Simulation summary

We ran rev-vdW-DF2//r²SCAN+rVV10 on the reaction O-H* + MoCl5 → O-MoCl4* + HCl at a full inhibitor layer of butylphosphonic acid (bound by BuPO3H2 + OH* → PC4H10O3* + H2O; 5.6 per nm²), less one molecule per cell, on Cu2O(100) with 5.6 bridging OH per nm² (a model of copper's native oxide) (1.43 nm² cell) (remark: not checked against measurements; a higher saddle may lie on the way; a surface atom is drawn up, over an unknown barrier; an unconfirmed saddle; the reference layer relaxed to a lower form) and found that its transition-state energy referenced to the reactants at infinite separation is 0.35 eV and its ΔETS, inhibited minus uninhibited surface, each at its best site is 1.84 eV. We ran ωB97M-V without VV10//ωB97X-D3(BJ) on gaseous SeBr4 (name: selenium tetrabromide) (remark: not checked against measurements) and found that its isotropic static electronic polarizability is 20.7 Å3.